crystal, system, theory, remark, VBM depth below vacuum [eV]
SnTe, sheet, HSE06@PBE, -, 3.9
In2SeS, nanosheet, r2SCAN, doubtful, 6.3
MoSTe, "nanosheet, uniaxial strain εxx = -2%, x ∥ shortest lattice vector", r2SCAN, doubtful, 6.1
molybdenum(IV) sulfide, nanosheet, PBEsol, -, 6.0
gallium monoselenide, "nanosheet, biaxially strained in plane by +4%", HSE06, -, 6.2
tungsten(IV) sulfide, "nanosheet, biaxially strained in plane by +1%", r2SCAN, -, 5.8
indium(II) sulfide, nanosheet, SCAN, -, 6.6
WMoTe4, "sheet, +1.6% biaxial strain in its plane", PBEsol, -, 4.9
ZrSeTe, nanosheet, r2SCAN, -, 5.1
BiOI, sheet, LAK, -, 6.5
GeBi2Te4, nanosheet, PBEsol, -, 5.1
tungsten(IV) telluride, nanosheet, r2SCAN, -, 4.9
Ge2SbScSe5, "sheet, -2% biaxial strain in its plane", WC, doubtful, 4.7
germanium(II) telluride, nanosheet, vdW-DF-C09, -, 4.2
HfSSe, "nanosheet, keeping the PtSSe lattice", r2SCAN, -, 5.9
Ge4SSeTe2, "sheet, +1% biaxial strain in its plane", rev-vdW-DF2, -, 4.6
MoWSe4, sheet, LDA, -, 5.5
Zn2PI, sheet, PBE+D3(BJ), doubtful, 3.9
BiSbBr6, sheet, WC, -, 6.6
ZrSnS2Se2, "sheet, +1% uniaxial strain along a shortest lattice vector", LAK, doubtful, 6.4
Sn2HfSSe5, "nanosheet, biaxially strained in plane by +0.75%", PBEsol, -, 5.9
Ga2TeSe, "sheet, +1% biaxial strain in its plane", PBEsol, doubtful, 5.6
ZrTi2SnS8, sheet, PBEsol+SOC, -, 6.1
BiSbSe3, sheet, SCAN, -, 5.7